wurtzite cadmium sulfide (No. 186), substitutional indium impurity at the cadmium site, 1 in 18
functional: r²SCAN
substitution energy: 0.98 eV

orthorhombic Al₂GaBNP₃ (No. 38), substitutional carbon impurity at the nitrogen site, 1 in 4
functional: MACE-MPA-0 (machine-learned potential)
substitution energy: 1.97 eV

In3Ga3Se2Te4 (Cm), As substituting for Te (site 2 of 4), 1 in 12
functional: r2SCAN+D3(BJ)
substitution energy: 1.15 eV

tetragonal NbCoSn (No. 119), substitutional nickel impurity at the cobalt site, under -1.5% of biaxial strain in the (001) plane, 1 in 8
functional: GGA-PBEsol
substitution energy: 0.60 eV

GaP (P3m1), Zn substituting for Ga, 1 in 18
functional: r²SCAN
remark: doubtful: it includes the strain energy of another functional's geometry
substitution energy: 0.89 eV

monoclinic IrPtNi₂Si₄ (No. 6), substitutional silver impurity at the nickel site (site 2 of 2), 1 in 8
functional: DFT-LDA
remark: doubtful: it includes the strain energy of another functional's geometry
substitution energy: 1.86 eV

rhombohedral Mg₂TiGeO₆ (No. 146), substitutional silicon impurity at the germanium site, 1 in 4
functional: r2SCAN+rVV10
remark: doubtful: it includes the strain energy of another functional's geometry
substitution energy: -2.92 eV

rhombohedral Sr₂NCl (strontium nitride chloride) (No. 166), substitutional oxygen impurity at the nitrogen site, under +1% of biaxial strain in the (0001) plane, 1 in 7
functional: SevenNet-0 (machine-learned potential)
substitution energy: -3.77 eV

chalcopyrite magnesium silicon arsenide, substitutional germanium impurity at the arsenic site, 1 in 16
functional: GGA-PBEsol
substitution energy: 1.46 eV

tetragonal BaAl₄ (No. 139), substitutional germanium impurity at the aluminum site (5-fold site), under +1.5% of biaxial strain in the (001) plane, 1 in 20
functional: GGA-PBE
remark: doubtful: it includes the strain energy of another functional's geometry
substitution energy: -0.17 eV

trigonal TiNbAlC (No. 164), substitutional tungsten impurity at the titanium site, 1 in 8
functional: vdW-DF2
remark: doubtful: it includes the strain energy of another functional's geometry
substitution energy: 0.88 eV

Sn3GeO8 (Immm), F substituting for O (site 3 of 3), 1 in 16
functional: GGA-PBEsol
substitution energy: 0.23 eV

orthorhombic In₂Ga₅P₇ (No. 44), substitutional hafnium impurity at the indium site, 1 in 4
functional: PET-OMat-S (machine-learned potential)
substitution energy: -0.34 eV

corundum-type indium oxide, substitutional molybdenum impurity at the indium site, 1 in 16
functional: GGA-PBEsol
substitution energy: 0.83 eV

D022 tantalum trialuminide, substitutional hafnium impurity at the tantalum site, 1 in 9
functional: GGA-PBEsol
substitution energy: -0.26 eV

tetragonal Li₄NF (No. 88), substitutional carbon impurity at the nitrogen site, 1 in 8
functional: MACE-MPA-0 (machine-learned potential)
substitution energy: 2.75 eV